{"compound": "Cu2SbSe3", "space_group": "C2/m, No. 12", "method": "r²SCAN+rVV10", "distance between the nearest copper and selenium atoms [Å]": 2.38, "distance between the nearest antimony and selenium atoms [Å]": 2.69}